Simulation summary

* Rh2Te2IBr (space group Cm, monoclinic), absolute temperature 300 K: r2SCAN+rVV10 lattice thermal conductivity along the a axis within a single 100 nm grain 1.7 W/(m K), lattice thermal conductivity along the b axis within a single 100 nm grain 7.4 W/(m K), intragranular κ_lat along the c axis (grain size 100 nm) 5.0 W/(m K)
* W4Sr7O19 (space group C2/m, monoclinic), holes: r2SCAN with spin–orbit coupling (remark: The holes are so heavy that they may hop rather than move in bands, which the calculation assumes) S (900 K, doping 1e+18 cm⁻³) 860 μV K⁻¹, S (900 K, doping 1e+19 cm⁻³) 662 μV K⁻¹, S (900 K, doping 1e+20 cm⁻³) 464 μV K⁻¹, S (900 K, doping 1e+21 cm⁻³) 265 μV K⁻¹
* V3Zn2O8 (space group R-3m, rhombohedral): r2SCAN+U (remark: has imaginary modes; without LO-TO splitting) ω_max(Γ) 719 1/cm
* RhLa (space group Cmcm, orthorhombic): DFT (r2SCAN) ρ (I ∥ a) at 300 K 32 micro-ohm cm, b-axis resistivity at 300 K 46 micro-ohm cm, ρ (I ∥ c) at 300 K 20 micro-ohm cm